HSE06 gives the (101) surface of Mg3IrAu2 (P4/mmm) (15.0 Å film) a work function φ of 4.02 eV. r2SCAN+rVV10+SOC gives the (10-10) facet of hexagonal BaMgCu$_{2}$ (#194) (7.8 Å film) a work function φ of 2.99 eV. PBEsol predicts that the (110) facet of tetragonal W$_{4}$Mo$_{5}$ (#139) (13.3 Å film) has a work function φ of 4.76 eV. PBEsol gives the (110) facet of tetragonal Nb$_{5}$Mo$_{4}$Co (#123) (9.0 Å film) a work function φ of 4.55 eV. PBEsol predicts that the (11-20) facet of hexagonal Sc$_{4}$InBiN$_{2}$ (#187) (4.9 Å film) has a work function φ of 3.54 eV. r2SCAN+SOC predicts that the (10-11) facet of rhombohedral Mg$_{2}$Sc$_{2}$Ag$_{3}$ (#166) (8.1 Å film) has a work function φ of 3.52 eV. PBEsol gives the (100) surface of Sc3Zn7Ga2 (C2/m) (8.5 Å film) a work function φ of 3.81 eV. vdW-DF2 gives the (10-10) facet of hexagonal Mg$_{2}$Ga (#189) (9.4 Å film) a work function φ of 3.66 eV.